Calculated properties

When the (001) monoclinic TiWO4 surface (space group P21/m) is calculated with r2SCAN, the surface formation energy is 0.6 J/m^2.
When monoclinic NaBiNb4O4F16 (space group C2) is calculated with r2SCANh, of the electrons alone, at long wavelengths, the refraction index is 1.615 and the birefringence Δn is 0.196.
We ran HSE06 on triclinic KNaLiP7 (space group P-1) and found that its calculated energy gap is 2.7 eV.
When tetragonal Be2TeSe (space group I-42d) is calculated with r2SCAN, the crystal density is 4.70 g/cm³, the energy relative to competing phases is 28 meV atom⁻¹ and the cohesive energy is 3.77 eV atom⁻¹.
When ZrPdPb (space group F-43m) is calculated with r2SCAN, the crystal density is 10.14 g/cm³, the energy relative to competing phases is 96 meV atom⁻¹, the cohesive energy is 4.74 eV atom⁻¹ and the total DOS at the Fermi energy is 0.10 per eV per atom.
When cubic NaCu7Ti2Se8 (space group F-43m) (temperature: 300, bands: hse06, carriers: electrons, doping: 19) is calculated with strained cells' levels (r2SCAN, without spin-orbit coupling), the electron DP constant is 2.1 eV.
When tetragonal SrY2B15H2 (space group I4/mmm) is calculated with r2SCAN, the shear modulus G is 75 GPa and the elastic modulus (E) is 187 GPa.
When hexagonal W4NiP5 (space group P63/mmc) is calculated with r2SCAN, the calculated energy gap is 0.0 eV.
When cubic MgNi2In (space group Fm-3m) is calculated with a learned potential, quasi-harmonic to first order, on a structure that the potential relaxed and DFT didn't, the thermal expansion coefficient along the c axis at 300 K from a machine-learned potential is 15.3 ppm/°C.
We ran HSE06 on Li2ScZrSb8O15N (space group C2) and found that its calculated smallest direct gap is 3.20 eV.
When trigonal Cs2Sc(HPO3)2Cl (space group P-3m1) is calculated with HSE06, on the structure from r2SCAN, the high-frequency dielectric constant (HSE06) is 2.56.
We ran r2SCAN+rVV10 on hexagonal Mg2HfN2 (space group P63mc) and found that its crystal density is 6.34 g/cm³, its energy relative to competing phases is 114 meV atom⁻¹, its cohesive energy is 5.26 eV atom⁻¹ and its total DOS at the Fermi energy is 0.18 per eV per atom.